Calculated properties

near-interfacial V_O in an amorphous La$_2$O$_3$/HfO$_2$ bilayer, both layers amorphous (site with 3 Hf and 1 La neighbors in amorphous HfO$_2$, 0.4 Å away from interface 2) was studied in HSE06 hybrid DFT (remark: one site in one model; the glass itself may hold the carrier; not converged with the cell's size; this method missed its lab check; includes rebonding), where its vertical transition level relative to the a-La$_2$O$_3$ valence band maximum, q = -1 → -2 equals 4.96 eV, its lattice relaxation energy following the vertical -1 → -2 transition equals 0.68 eV, its vertical transition level relative to the a-La$_2$O$_3$ valence band maximum, q = -2 → -1 equals 2.99 eV, its lattice relaxation energy following the vertical -2 → -1 transition equals 1.28 eV and its total mass-weighted displacement, -1/-2 equals 12.1 amu^½ Å.